| Formula | Case | Theory | Remark | Surface stress along the cell's 4.40 Å edge (positive if tensile) [N/m] | Surface stress perpendicular to the cell's 4.40 Å edge (positive if tensile) [N/m] | Magnitude of the shear surface stress along the cell's 4.40 Å edge [N/m] |
|---|---|---|---|---|---|---|
| a free-standing (001) film of 9 cation layers cut from rutile (P42/mnm) GeO2 | bare | r2SCAN+rVV10 | not checked against measurements | 4.78 | 4.78 | 6.98 |